| Compound | Symmetry | Theory | V/N [Å³ per atom] |
|---|---|---|---|
| ordered PbSe0.5Te0.5 | Pmm2 | DFT (r2SCAN) | 32.8 |